Computed values

At the HSE06 level, Pb on the Hf site in monoclinic HfO2 (N↑ − N↓ equivalent to 0 μB at q = 0 and 1 μB at q = -1) (remark: one charge is never the lowest (negative U); such values missed their lab check) shows an emission linewidth at 0 K for electron capture by the 0 charge state of 0.62 eV. According to DD-r²SCAN, a pair made of a vacancy and substitutional Se in Si (N↑ − N↓ equivalent to 2 μB at q = 0 and 1 μB at q = -1) (remark: the spin is unsure; such values missed their lab check) has an emission linewidth at 0 K for hole capture by the -1 charge state of 0.14 eV.